Simulation summary

Sc4GaPSe2 in P2/m
functional: r2SCAN meta-GGA
mean imaginary part of the interband dielectric function from 800 to 2500 nm: 22

ScHfCu2Sn2 in P3m1
functional: r2SCAN meta-GGA
scandium electric field gradient (V_zz): -2.28 ×10²¹ V/m²
(V_xx − V_yy)/V_zz at the Sc site: 0.00
Sc quadrupolar coupling constant C_Q (absolute value): 12.1 MHz
highest zero-field quadrupole resonance frequency of the Sc nuclei: 2.60 MHz
hafnium electric field gradient (V_zz): -12.8 ×10²¹ V/m²
(V_xx − V_yy)/V_zz at the Hf site: 0.00

KEu2TaO6 in C2/m
functional: r2SCAN meta-GGA
K 3p orbital occupancy per atom: 5.9
occupied K 3p band center relative to the valence band maximum: -12.53 eV
Eu 5d orbital occupancy per atom: 1.1
occupied Eu 5d band center relative to the valence band maximum: -3.06 eV
Eu 4f orbital occupancy per atom: 6.2
occupied Eu 4f band center relative to the valence band maximum: -1.07 eV

Sc8Ti in I4/mmm
functional: r2SCAN meta-GGA
titanium electric field gradient (V_zz): -1.03 ×10²¹ V/m²
(V_xx − V_yy)/V_zz at the Ti site: 0.00
Ti quadrupolar coupling constant C_Q (absolute value): 6.14 MHz
highest zero-field quadrupole resonance frequency of the Ti nuclei: 1.31 MHz

TmAu in Cmcm
functional: r2SCAN meta-GGA
reflectivity for light of wavelength 450 nm: 58 %
reflectivity for light of wavelength 550 nm: 61 %
reflectivity for light of wavelength 633 nm: 65 %
reflectivity for light of wavelength 650 nm: 65 %

V2Ni9Sb in P4/mmm
functional: r2SCAN meta-GGA
V 3d orbital occupancy per atom: 3.9
occupied V 3d band centre relative to E_F: -2.91 eV
Ni 3d orbital occupancy per atom: 8.9
occupied Ni 3d band centre relative to E_F: -2.39 eV
Sb 5s orbital occupancy per atom: 1.6
occupied Sb 5s band centre relative to E_F: -11.09 eV

CaNi5Ga7 in Imm2
functional: r2SCAN meta-GGA
calcium electric field gradient (V_zz): 1.03 ×10²¹ V/m²
(V_xx − V_yy)/V_zz at the Ca site: 0.83
Ca quadrupolar coupling constant C_Q (absolute value): 1.02 MHz
highest zero-field quadrupole resonance frequency of the Ca nuclei: 0.202 MHz

LiCu5Br12 in C2/m
functional: r2SCAN+rVV10 shifted to the HSE06 gap
principal refractive index at 589 nm (23° from a): 1.96
n (λ = 589 nm, E at 29° to b): 2.50
refractive index n for 589 nm light polarised at 29° to the c axis: 2.51

Mg2AgAl in Cmcm
functional: r2SCAN meta-GGA
real part of the dielectric function at 633 nm: -25
Im(ε) at 633 nm: 30

Mg5In2Sn in I4/mmm
functional: r2SCAN meta-GGA
real part of the dielectric function at 633 nm: -25
Im(ε) at 633 nm: 26

TiNbMn4 in R3m
functional: r2SCAN meta-GGA
DOS at the Fermi level: 0.85 per eV per atom

LaRuPtGa2 in P4/nmm, 99Ru Mössbauer spectrum
functional: r2SCAN meta-GGA
isomeric shift of ruthenium referred to Ru metal: -0.35 mm/s
Mössbauer quadrupole coupling of ruthenium: 1.12 mm/s
ruthenium electric field gradient (V_zz): 14.5 ×10²¹ V/m²
(V_xx − V_yy)/V_zz at the Ru site: 0.00

Ba2LaUS6 in P21/c
functional: r2SCAN+rVV10
U 5f orbital occupancy per atom: 2.8
occupied U 5f band center relative to the valence band maximum: -0.92 eV
S 3p orbital occupancy per atom: 4.8
occupied S 3p band center relative to the valence band maximum: -1.82 eV

calcium dihydrogen phosphate (CaH4P2O8) in P-1
functional: r2SCAN meta-GGA
elastic tensor component C11: 65.7 GPa
elastic tensor component C12: 12.9 GPa
elastic tensor component C13: 32.6 GPa
elastic tensor component C22: 40.7 GPa
elastic tensor component C23: 14.6 GPa
elastic tensor component C33: 55.3 GPa

YFe10Si2 in Immm
functional: r2SCAN meta-GGA
yttrium electric field gradient (V_zz): 5.36 ×10²¹ V/m²
(V_xx − V_yy)/V_zz at the Y site: 0.82
silicon electric field gradient (V_zz): -3.11 ×10²¹ V/m²
(V_xx − V_yy)/V_zz at the Si site: 0.64

AuTe2Se in C2/m
functional: r2SCAN+rVV10
N_5d(E_F) of Au in states/(eV·Au atom): 0.13
N_5s(E_F) of Te in states/(eV·Te atom): 0.024
N_5p(E_F) of Te in states/(eV·Te atom): 0.54
N_4p(E_F) of Se in states/(eV·Se atom): 0.59